Calculated properties

orthorhombic Mg2CdZnS4 (Pmn21, #31), P_{S} by the study of a defect (r2SCAN, along one configuration coordinate) -> room-temperature spectral width of the acceptor emission 0.44 eV, defect electron-phonon coupling strength (Huang-Rhys S) 17.0
ZnBe2S3 (Cmc21), P on S's site by the study of a defect (r2SCAN+rVV10, along one configuration coordinate) -> room-temperature spectral width of the acceptor emission 0.46 eV, defect electron-phonon coupling strength (Huang-Rhys S) 9.2